Computed values

At the r2SCAN+rVV10 with HSE06 band edges level, the Sb2Te2Se(0001)/Sr2NI(0001) heterojunction shows a VBO (Sb2Te2Se − Sr2NI) of 1.47 eV and a CBO (Sb2Te2Se − Sr2NI) of -1.13 eV. At the r2SCAN+rVV10 level, a film of rhombohedral Ga2O3(0001) on MgTiO3(0001) shows a work per unit area to separate the interface into two free surfaces of 2.62 J m⁻², a closest atomic contact across the interface of 2.09 angstrom and an interfacial dipole energy of 2.01 eV. According to r2SCAN, Gd3Os (space group #62) has a modulus of rigidity (G) of 26 GPa and an elastic modulus of 68 GPa. According to r2SCAN+rVV10 with HSE06 band edges, a Ta2Si(101) contact to HfS3(001) (remark: this method failed a lab check: a barrier's change between two metals on one substrate) has an n-type Schottky barrier of 0.223 eV and a p-type Schottky barrier of 1.71 eV. According to r2SCAN with HSE06 band edges, a film of Sn on SiGe(110) has an n-type Schottky barrier of 0.797 eV and a p-type Schottky barrier of 0.238 eV. At the r2SCAN+rVV10 with HSE06 band edges level, a Mo3Si(110) contact to InP(110) (remark: this method failed a lab check: a barrier's change between two metals on one substrate) shows an n-type Schottky barrier of 0.441 eV and a p-type Schottky barrier of 0.941 eV. At the r2SCAN+rVV10 with HSE06 band edges level, CaTiO3(001) covered by In(101) shows an n-type Schottky barrier of 0.0296 eV. At the HSE06 with spin–orbit coupling level, CdS0.8125Se0.1875/CdS on InP(001) shows a CBO (CdS − CdS0.8125Se0.1875) of 0.0272 eV, a VBO (CdS0.8125Se0.1875 − CdS) of 0.160 eV, a computed band gap Eg of CdS0.8125Se0.1875 of 1.90 eV and a computed band gap Eg of CdS of 2.09 eV. At the r2SCAN+rVV10 level, Im-3m Ta(110) on F-43m ZnS(110) shows a closest atomic contact across the interface of 2.47 angstrom and an interfacial dipole energy of 0.879 eV. According to r2SCAN+rVV10 with HSE06 band edges, C2/m Ga2O3(100) on I4/m Ga2Te5(121) has a VBO (Ga2O3 − Ga2Te5) of -2.95 eV and a CBO (Ga2O3 − Ga2Te5) of -0.275 eV. According to r2SCAN+rVV10, a film of RbTbSe2(10-11) on CuAlSe2(110) has a work per unit area to separate the interface into two free surfaces of 0.367 J m⁻², a closest atomic contact across the interface of 2.38 angstrom and an interfacial dipole energy of -1.38 eV. At the r2SCAN+rVV10 level, a film of CsS(101) on Si(100), coincidence cell 2 shows a work per unit area to separate the interface into two free surfaces of 1.44 J m⁻², a closest atomic contact across the interface of 2.10 angstrom and an interfacial dipole energy of -3.03 eV.